DFT results

r2SCAN meta-GGA run on amorphous InGaZnO4 of low density (4.75 g/cm³), Ga atom (bonded to 4 O; 3.97 Å from the defect) at an O vacancy holding one H (charge +1; as H on metal; the missing O was bonded to 1 Ga and 2 Zn; nearest metals Ga at 1.8 Å, Zn at 2.1 Å, Zn at 2.8 Å, In at 3.1 Å and Ga at 3.7 Å) (remark: such values missed their lab check; a learned potential made the glass) finished: quadrupole coupling C_Q of ⁷¹Ga = 34.4 MHz, field-gradient asymmetry η = 0.15
LAK on r2SCAN geometries run on In-Ga-Zn oxide (amorphous, 1:3:2 metal atomic ratio), Ga atom (bonded to 4 O; to 5 O without the defect; 2.36 Å from the defect) at an O vacancy (charge 0; the missing O was bonded to 1 In and 3 Ga; nearest metals Ga at 1.4 Å, Ga at 1.5 Å, Ga at 2.4 Å, In at 2.4 Å and Ga at 3.2 Å) (remark: such values missed their lab check; a learned potential made the glass) finished: quadrupole coupling C_Q of ⁷¹Ga = -12.7 MHz
r2SCAN meta-GGA run on In-Ga-Zn oxide (amorphous, 1:4:1 metal atomic ratio), Ga atom (bonded to 5 O at 1.85 to 2.04 Å), quenched structure 1, no defects (remark: such values missed their lab check; a learned potential made the glass) finished: quadrupole coupling C_Q of ⁷¹Ga = -19.8 MHz, field-gradient asymmetry η = 0.53
r2SCAN meta-GGA run on Ga2O3 in the amorphous phase, Ga atom (bonded to 4 O; 3.36 Å from the defect) at an O vacancy (charge 0; the missing O was bonded to 3 Ga; nearest metals Ga at 1.6 Å, Ga at 1.6 Å, Ga at 1.9 Å, Ga at 3.4 Å and Ga at 3.5 Å) (remark: such values missed their lab check; a learned potential made the glass) finished: quadrupole coupling C_Q of ⁷¹Ga = -8.6 MHz, field-gradient asymmetry η = 0.83
HSE06 on r2SCAN geometries run on amorphous In-Ga-Zn oxide (In:Ga:Zn = 1:2:1), Ga atom (bonded to 5 O; 3.98 Å from the defect) at an O vacancy holding two H (charge +2; as one H on metal and a hydroxyl; the missing O was bonded to 2 In, 1 Ga and 1 Zn; nearest metals Zn at 2.0 Å, Ga at 2.1 Å, In at 2.5 Å, In at 2.9 Å and Ga at 3.2 Å) (remark: such values missed their lab check; a learned potential made the glass) finished: quadrupole coupling C_Q of ⁷¹Ga = 15.2 MHz
r2SCAN meta-GGA run on In-Ga-Zn oxide (amorphous, 1:3:6 metal atomic ratio), Ga atom (bonded to 4 O; 2.82 Å from the defect) at interstitial H (charge -1; as a hydroxyl; nearest metals Zn at 2.5 Å, Zn at 2.6 Å, Zn at 2.7 Å, Ga at 2.8 Å and Ga at 2.8 Å) (remark: such values missed their lab check; a learned potential made the glass; metals trap two of the electrons, and in HSE06 such forms are almost never as stable as charge +1) finished: quadrupole coupling C_Q of ⁷¹Ga = 15.5 MHz, field-gradient asymmetry η = 0.65
LAK on r2SCAN geometries run on indium gallium oxide (amorphous, 1 In per 1 Ga), Ga atom (bonded to 4 O; 3.80 Å from the defect) at interstitial H (charge -1; as a hydroxyl; nearest metals In at 2.6 Å, In at 2.7 Å, Ga at 2.8 Å, In at 2.8 Å and In at 3.0 Å) (remark: such values missed their lab check; a learned potential made the glass; the structure isn't a minimum in HSE06; metals trap two of the electrons, and in HSE06 such forms are almost never as stable as charge +1; includes a lasting rearrangement of the glass) finished: quadrupole coupling C_Q of ⁷¹Ga = -10.5 MHz
r2SCAN meta-GGA run on In-Ga-Zn oxide (amorphous, 2:1:1 metal atomic ratio), Ga atom (bonded to 5 O; 3.97 Å from the defect) at an O vacancy holding one H (charge -1; as H on metal; the missing O was bonded to 3 In and 1 Zn; nearest metals Ga at 1.6 Å, In at 1.7 Å, In at 2.4 Å, Zn at 3.0 Å and In at 3.6 Å) (remark: such values missed their lab check; a learned potential made the glass; metals trap two of the electrons, and in HSE06 such forms are almost never as stable as charge +1; the sign means little, as η is near 1) finished: quadrupole coupling C_Q of ⁷¹Ga = -9.4 MHz, field-gradient asymmetry η = 0.97
HSE06 on r2SCAN geometries run on In-Ga-Zn oxide (amorphous, 4:1:1 metal atomic ratio), Ga atom (bonded to 5 O; 3.93 Å from the defect) at an O vacancy (charge +2; the missing O was bonded to 3 In and 1 Ga; nearest metals In at 2.2 Å, Ga at 2.2 Å, In at 2.4 Å, In at 2.7 Å and Zn at 3.0 Å) (remark: such values missed their lab check; a learned potential made the glass; includes a lasting rearrangement of the glass) finished: quadrupole coupling C_Q of ⁷¹Ga = 14.2 MHz
HSE06 on r2SCAN geometries run on gallium zinc oxide (amorphous, 2 Ga per 1 Zn), Ga atom (bonded to 4 O and 1 H; to 5 O without the defect; 1.79 Å from the defect) at an O vacancy holding one H (charge +1; as H on metal; the missing O was bonded to 3 Ga; nearest metals Ga at 1.8 Å, Ga at 2.0 Å, Ga at 2.3 Å, Zn at 3.2 Å and Ga at 3.3 Å) (remark: such values missed their lab check; a learned potential made the glass) finished: quadrupole coupling C_Q of ⁷¹Ga = 19.0 MHz
LAK on r2SCAN geometries run on indium gallium oxide (amorphous, 1 In per 5 Ga), Ga atom (bonded to 5 O; to 4 O without the defect; 3.24 Å from the defect) at an O vacancy (charge +2; the missing O was bonded to 3 Ga; nearest metals Ga at 2.0 Å, Ga at 2.2 Å, Ga at 2.3 Å, Ga at 3.2 Å and Ga at 3.9 Å) (remark: such values missed their lab check; a learned potential made the glass; the sign means little, as η is near 1) finished: quadrupole coupling C_Q of ⁷¹Ga = -18.5 MHz